Compound  Case  Method  Remark  Indium-115 quadrupolar coupling C_Q [MHz]  Electric-field-gradient (EFG) asymmetry η
low-density a-InGaZnO4 (ρ = 4.75 g/cm³)  In atom (with a share of the trapped electrons; neighbours O at 2.12, 2.18 and 2.30 Å; nearest metal Ga at 3.04 Å; 1.62 Å from the defect) at an O vacancy (charge 0; the missing O was bonded to 3 In and 1 Ga; nearest metals In at 1.6 Å, In at 2.2 Å, In at 2.5 Å, Ga at 2.6 Å and Zn at 3.4 Å)  LAK on r2SCAN geometries  such values missed their lab check, which had only other elements; a learned potential made the glass  -391  0.72